Calculated properties

optB88-vdW//rev-vdW-DF2 run on the reaction (CH3)3CNH2* → CH3C(CH2)(CH3)NH2* + H* on Ir(111) precovered with 2.9 CH2CHCH2 per nm², 1.03 nm² cell (remark: the same calculation in rev-vdW-DF2 missed its lab check on clean surfaces' barriers; any barrier to entering the layer is left out) finished: transition-state energy relative to the gas-phase reactant = -0.28 eV
r²SCAN+rVV10 run on monoclinic (P21/c) ZrO2 with Ge on 3.12% of the cation sites and Sn on 3.12% of the cation sites, stress-free, one quasi-random Zr30GeSnO64 cell finished: effective coordination of Ge atoms = 5.6, mean bond distance of Ge to its bonded neighbours = 1.929 Å, effective coordination of Zr atoms = 6.6, mean bond distance of Zr to its bonded neighbours = 2.137 Å, effective coordination of Sn atoms = 6.2, mean bond distance of Sn to its bonded neighbours = 2.094 Å
r²SCAN run on baddeleyite-type HfO2, (Cu_i + Y_Hf) complex, charge state 0 (remark: such values missed their lab check, which had only other elements) finished: initial-state Hf 4f BE shift vs. pristine bulk (one atom at 2.7 Å from the defect center, lower-valued of 2 distinct environments there) = -0.06 eV, initial-state ΔEB(Hf 4f) w.r.t. perfect crystal (one atom at r = 2.7 Å from defect center, higher-valued of 2 site types at this r) = 0.00 eV, initial-state Hf 4f BE shift vs. pristine bulk (one atom, 3.0 Å from defect center) = -0.17 eV
r²SCAN ΔSCF on HSE06 geometries run on SiO2/4H-SiC structure (polar faces) after nitridation, Si atom (bonded to 1 H at 1.80 Å and 3 C at 1.81 Å; bonded to the added H; 3.8 Å into the 4H-SiC from the interface at the Si face (0001) of 4H-SiC) at interstitial H (charge +1; 2.0 Å into the 4H-SiC from the interface at the Si face (0001) of 4H-SiC) in a stack (remark: atoms' shifts narrowly missed their lab check; one small model of the interface; the frozen core made Si's shifts 12% too large in test molecules) finished: XPS binding-energy shift of Si 2p from the same atom's defect-free value = 1.10 eV
r²SCAN run on Ga2O3 (C2/m), (-201) surface, β-gallia-type structure, axes b < c < a, β = 104°, 18.8 Å slab, relaxed in the 1×1 cell, a corrugated cut whose sides interlock by 0.03 Å, with Ga outermost on both sides, for the O atom 0.87 Å below the outermost atom finished: z − z_bulk (z along the outward surface normal) = -0.59 Å, in-plane shift Δr∥ from the bulk lattice site = 1.00 Å, net Bader charge = -1.26 e, d_min(O-Ga) = 1.803 Å
LC-ωPBE-D3(BJ)/SMD//B3LYP-D4 run on water-induced Sc–O bond scission in aqueous Sc(OH)F(H2O)-OSc(OH)2(H2O) (a molecular model of Sc2O3), hydrolysis in pure H₂O, 3 explicit waters in addition to the reactants (remark: this method missed its lab check; the metal has fewer neighbors than in many solids, so may react far more easily than its film; the metal may hold too few waters; ωB97M-V's barriers on metals are below measured ones; forms with a further bridge, which can be much lower, were left out) finished: Gibbs free energy barrier at 25 °C (largest rise from the reactants or any preceding minimum) = 38.8 kJ mol⁻¹, log₁₀(k_TST/s⁻¹) per bond (pure H₂O, 25 °C) = 6.0
RPBE//rev-vdW-DF2 run on elementary step AlH(CH3)2* → Al(CH3)2* + H* on the Al termination of RuAl(100) at 22.3 nm⁻² Ru precoverage, slab area 1.07 × 10⁻¹⁴ cm² per cell (remark: a bond is so stretched that an adsorbate may be little more than its pieces; the program warned about an electronic state; an adsorbed state may be short-lived; it may split as it lands; the layer has a lower arrangement that the search missed; the layer is metastable; the top lies below the separated reactants or products) finished: energy barrier for the surface reaction from the adsorbed initial state = 0.06 eV
rev-vdW-DF2 run on bond cleavage in Mo(NH2)I4* yielding Mo(NH)I4* and H* on the Mo/N-terminated (001) facet of β-phase Mo2N (remark: this method puts whole depositions too far uphill; close to its periodic image, so may depend on the cell's size; a pose with a barely broken bond is lower) finished: reaction energy for separately adsorbed reactants and products = 0.26 eV
r²SCAN+rVV10 run on hydroxylated α-Al2O3(0001) surface with 15.3 nm⁻² of bridging OH, reaction O-SiH2(NHtBu)* + H2O → O-SiH2(OH)* + tBuNH2 (co-reactant's ligand exchange; following O-H* + SiH2(NHtBu)2 → O-SiH2(NHtBu)* + tBuNH2; the grafted Si is bonded to one O of the surface), simulation box cross-sectional area: 1.37 nm2 finished: difference in surface-normal dipole per cell, reacted surface without any gaseous product minus the step's starting surface (positive towards the vacuum) = -0.42 e Å
ωB97M-V/C-PCM//B3LYP-D4 run on aqueous-phase H2O2 oxidation of the Ge-Ge bond in a Ge(SiH3)2(OH)-GeH3 cluster representing SiGe, oxidation by a one-step mechanism, 1 mol dm⁻³ etchant, 3 explicit water molecules added (remark: this method missed its lab check; the change with temperature is unreliable; ωB97M-V's barriers for Ge and SiGe are far above those from measured etch rates) finished: log10(k_Eyring/s⁻¹) per bond at 80 °C with 1 mol/L etchant = -10.6
transition-state theory with Eckart tunneling on PBE0-D3(BJ)//ωB97X-D3(BJ) run on the gas-phase protolysis SiF2I2 + HI → SiFI3 + HF (remark: the same calculation in ωB97M-V missed its lab check on rates) finished: log₁₀ of the second-order rate constant (cm³ molecule⁻¹ s⁻¹) in the infinite-pressure limit at 100 °C = -36.0, log₁₀ of the second-order rate constant (cm³ molecule⁻¹ s⁻¹) in the infinite-pressure limit at 200 °C = -31.3, log₁₀ of the second-order rate constant (cm³ molecule⁻¹ s⁻¹) in the infinite-pressure limit at 300 °C = -28.3, log₁₀ of the second-order rate constant (cm³ molecule⁻¹ s⁻¹) in the infinite-pressure limit at 400 °C = -26.1
r²SCAN run on In-Zn-O in the amorphous phase (In:Zn at. ratio 1:1), O atom (bonded to 2 In and 2 Zn; 3.82 Å from the defect) at interstitial H (charge +1; as a hydroxyl; nearest metals Zn at 2.5 Å, Zn at 2.5 Å, In at 2.6 Å, Zn at 2.9 Å and Zn at 2.9 Å) (remark: not checked against measurements; a learned potential made the glass; without the cell's charged background, about 0.2 eV higher per unit of positive charge; with the core hole its sign may differ) finished: initial-state oxygen 1s core-electron binding energy minus its mean value in the film without defects = 0.28 eV, initial-state chemical shift of the O 1s XPS binding energy from the same atom's defect-free value = 0.18 eV
PBE0-D3(BJ) on r²SCAN+rVV10 geometries run on non-crystalline GeSe2, reaction Ge-Se + HF → Ge-F + H-Se of one molecule with one Ge-Se bond, at a typical Ge–Se–Ge linkage of 98°, breaking bond 2.37 Å, target Ge bonded to 4 Se, leaving Se to 2 Ge (remark: a learned potential made the glass; the highest of 2 saddles) finished: calculated transition-state band gap at Γ = 2.24 eV
rev-vdW-DF2 on r²SCAN+rVV10 geometries run on non-crystalline GeS2, reaction Ge-S + HCl → Ge-Cl + H-S of one molecule with one Ge-S bond, at a typical Ge–S–Ge linkage of 82°, breaking bond 2.27 Å, target Ge bonded to 4 S, leaving S to 2 Ge (remark: the same calculation in r2SCAN+rVV10 missed its lab check on reaction energies; a learned potential made the glass) finished: product-state energy with the free molecule plus empty glass as the zero of energy (negative = more stable) = -0.16 eV
B2GP-PLYP-D3(BJ)//ωB97X-D3(BJ) run on Cr(CO)5⁺ + PH3 + 2e⁻ channel in electron ionization of gas-phase Cr(CO)5(PH3) (remark: not checked against measurements; the double hybrid and the other functionals disagree; a ground state's spin is unsure) finished: Eth (thermochemical, 0 K) = 10.77 eV
ωB97X-D3(BJ) run on activated complex in the gas-phase abstraction reaction of Si(CH3)4 with atomic chlorine that yields Si(CH2)(CH3)3 and HCl, reaction path with spin multiplicity 2 finished: absolute value of the imaginary frequency = 1020 cm-1, Hirshfeld group charge Q of the atoms originating from the first reactant = 0.19 e, total spin population on the atoms of the first reactant = 0.65
r²SCAN+rVV10 run on α-cristobalite SiO2(101) slab bearing 4.9 single silanols (≡Si-OH) per square nanometer of surface, band of the Ru-N stretch of NH bonded to N and Ru (one mode per cell) at the reacting site after the step O-Ru(EtCp)* + N2H4 → O-Ru(NHNH2)* + EtCpH (earlier: Ru(EtCp)(dmpd) binds at O-H and loses dmpd as Hdmpd; dmpd = 2,4-dimethylpentadienyl), computational cell 1.6 nm² in area (remark: not checked against measurements; the product may have lower forms; less sure, as it couples to atoms that were held) finished: IR intensity per cell from the dynamic dipole normal to the surface = 2.0 km/mol
PBEsol ΔSCF on r²SCAN+rVV10 geometries run on bare (010) surface of NiSi (space group Pnma, b < a and b < c), Ti atom (in I2Ti; bonded to 2 I, and to 3 Si and 3 Ni of the surface) of reacted TiI4 (split into I2Ti (on Ni and Si), I (on Si) and I (on Ni)), θ = 0.89 nm⁻² (remark: not checked against measurements; the thin slab distorts; the surface is metastable, as it has a lower form; other products may be lower; less sure for a transition metal in a compound) finished: core-level Ti 2p3/2 binding-energy shift (relative to Ti bonded to 4 I in gaseous titanium tetraiodide, after adding the adsorbate-free surface's work function) = -3.94 eV
GGA-PBEsol run on Ta (Im-3m), vanadium replacing tantalum at the pure screw (1/2)⟨111⟩ dislocation, slip vector 1/2⟨111⟩, line sense along ⟨111⟩, one defect per 8.5 Å of dislocation length (remark: the same calculation in r2SCAN missed its lab check) finished: defect–dislocation interaction energy, with attraction counted as positive = 0.08 eV
HSE06 on r²SCAN geometries run on WSe2, recoiling W atom, 2H polytype, bonded to 6 Se, 150-atom cell at 0 K, at r2SCAN+rVV10's lattice, kicked about 3° off the line of one of its bonds, away from that neighbour, 42° from pointing at a bonded neighbour, 47° from the c axis, on a line that passes 1.4 Å from the Se atom 3.9 Å ahead, one trajectory after a recoil of 24.8 eV (remark: not checked against measurements) finished: trajectory maximum of E_pot − E_pot(perfect crystal) = 20.96 eV
harmonic transition-state theory on RPBE//rev-vdW-DF2 run on formation of AlI2* and I* from AlI3* on the Al/Sc-terminated Al3Sc(111) slab with N(CH3)2 preadsorbed at a surface density of 4.3 nm⁻², slab area 1.16 × 10⁻¹⁴ cm² per cell (remark: the layer rearranges into a higher form than its reference, and a lower one may exist; any barrier to entering the layer is left out; may be too fast, as any rise to the separated fragments isn't counted) finished: log10 γ (reaction probability per gas-phase collision with the surface, no blocking by the layer, 300 °C) = -17.1
optB88-vdW//rev-vdW-DF2 run on reaction Mo(C6H6)2* + O* → Mo(C6H6)* + cyclo[CH(O)CHCHCHCHCH]* on Mo(321) (remark: the same calculation in rev-vdW-DF2 missed its lab check; an adsorbate's ring lies on the surface, and has nearly left its metal; the barrier may be far too high, as the path may not begin at the reactant's lowest pose; only an estimate, as no saddle converged) finished: transition-state energy relative to the separately adsorbed reactants = 2.48 eV
r²SCAN + harmonic transition-state theory run on regular Si-O bond near the interface of monoclinic HfO2(001) on amorphous SiO2, 0.6 Å into the amorphous SiO2 from interface 1, total charge 0, reaction: Si-O + HF → Si-F + H-O (remark: one path at one site in one model; the bonds that change differ from those named; an end point may not be fully relaxed; the path dips below its end; only H's modes are counted, with one too many at the saddle; no tunnelling; not checked against measurements) finished: reverse-rate isotope ratio, H over D, at T = 125 °C = 1.4, reverse-rate isotope ratio, H over D, at T = 400 °C = 1.2
r²SCAN ΔSCF on r²SCAN+rVV10 geometries run on bare Co(0001), Cl atom (in Cl3OW; bonded to W, and to Co of the surface) of reacted WOCl4 (split into Cl3OW (on Co) and Cl (on Co)), coverage 1.19 per nm² (remark: not checked against measurements; other products may be lower) finished: ΔBE(Cl 2p3/2) vs. Cl bonded to W in WOCl4(g) (adsorbate-free surface work function Φ added) = -2.26 eV, Cl 2p3/2 BE shift, initial-state part (adsorbate-free surface WF added, reference: Cl bonded to W in gas-phase WOCl4) = 0.22 eV, electronic relaxation part of the work-function-corrected chlorine 2p3/2 XPS shift vs. Cl attached to W in WOCl4 vapour (Φ of the adsorbate-free surface added) = -2.48 eV
HSE run on HfZrO4 (Pc), (H_i + W_Hf) complex, polar orthorhombic phase, Hf and Zr in alternate (001) planes, charge +1, spin 1, about C1 symmetry, nucleus: O with 1 W at 2.07 Å, 2 Zr at 2.15 to 2.28 Å and 1 Hf at 2.23 Å, 2.07 Å from the atom with the most spin finished: oxygen-17 hyperfine interaction tensor eigenvalue closest to zero = 0.37 MHz, intermediate-magnitude principal value of the ¹⁷O hyperfine tensor = -2.90 MHz, largest-magnitude principal value of the ¹⁷O hyperfine tensor = 5.63 MHz, core spin-polarisation contribution to A_iso(¹⁷O) = 1.90 MHz
LC-ωPBE-D3(BJ)/SMD//B3LYP-D4 run on oxidation of the Ge–Si bond in the SiGe cluster model GeH2(SiH3)-SiH3 by H2O2 in aqueous solution, microsolvated by 4 additional H2O, c(etchant) = 1 mol/L, oxidation in multiple steps (remark: this method missed its lab check) finished: Gibbs free energy of association of the separated reactants into the reactant complex at 25 °C = 26.6 kJ mol⁻¹, ΔG of the pre-cleavage intermediate measured from the separated reactants at 25 °C = 105.4 kJ mol⁻¹, Gibbs energy of the second transition state relative to the separated reactants (Ge-O forms, Ge-Si breaks, O-O breaks and H transfer, 25 °C) = 134.1 kJ/mol, Gibbs free energy of the product complex relative to the separated reactants at 25 °C = -392.0 kJ mol⁻¹
r²SCAN run on amorphous In-Ga-Zn oxide (In:Ga:Zn = 2:1:3), O atom (bonded to 1 Ga and 2 Zn at 1.80 to 1.92 Å), defect-free, quenched sample 7 (remark: such values missed their lab check; a learned potential made the glass) finished: ¹⁷O quadrupolar coupling constant C_Q = 5.18 MHz, EFG tensor asymmetry = 0.29
r²SCAN+rVV10 run on unsupported 6-cation-layer (001) slab cleaved from ferroelectric o-Hf0.5Zr0.5O2 (Pca21), P ∥ c, Hf/Zr layer-ordered, 1×2 supercell, passivated by 2 OH⁻ on the +P face and 2 H⁺ on the −P face, 1 Be_Hf + 1 V_O per 53 Å², dopants in the top cation layer of the −P face (remark: not checked against measurements; includes a lasting rearrangement of the host) finished: mean change on doping in the bond vectors of cation layer 1, counted from the polarization's positive face = 0.01 Å, mean change on doping in the bond vectors of cation layer 2, counted from the polarization's positive face = 0.01 Å, mean change on doping in the bond vectors of cation layer 3, counted from the polarization's positive face = 0.02 Å, mean change on doping in the bond vectors of cation layer 4, counted from the polarization's positive face = 0.06 Å, mean change on doping in the bond vectors of cation layer 5, counted from the polarization's positive face = 0.31 Å, mean change on doping in the bond vectors of cation layer 6, counted from the polarization's positive face = 0.74 Å
PBE0-D3(BJ)/SMD//B3LYP-D4 run on hydrolytic cleavage of the tungsten–oxygen bond of the WO3 model compound WO2(OH)-OWO2OH by H3O⁺ in aqueous acid, 2 extra explicit H2O, [etchant] = 1 M, hydrolysis pathway (remark: this method missed its lab check; includes the metal's uptake of water; the metal may hold too few waters; forms with a further bridge, which can be much lower, were left out) finished: Gibbs free energy of association of the separated reactants into the reactant complex at 25 °C = 4.9 kJ mol⁻¹, Gibbs free energy of the product complex relative to the separated reactants at 25 °C = 27.5 kJ mol⁻¹
B3LYP-D4/C-PCM run on first intermediate in the aqueous cleavage of the Si-O bond of Si(OH)3-OGe(OH)3 (a cluster model of SiGe's oxide) by H2F3⁻, 3 further explicit waters, etchant at 1 mol/L, associative path; at this point: adduct finished: Si–O(leaving group) distance = 1.770 Å, new-bond length d(Si–F) = 1.739 Å, new bond–leaving group bond angle = 179 deg
r²SCAN run on Ge on Si's site near the interface of SiO2 on Si0.75Ge0.25(001) strained to Si, distance to interface 2 = 1.8 Å, in a-SiO2, O coordination number 4 (remark: one site in one model; shallow levels aren't counted) finished: defect charge q stable over the whole Si0.75Ge0.25 bandgap = 0.00 e
harmonic transition-state theory on RPBE//rev-vdW-DF2 run on the reaction SiH2I2* → SiHI2* + H* on Si-terminated IrSi(011) (axes b < a < c) precovered with 4.4 PF3 per nm², 1.57 nm² cell (remark: the barrier may be too low, as DFT didn't follow the whole path) finished: log10 γ (reaction probability per gas-phase collision with the surface, no blocking by the layer, 300 °C) = -28.0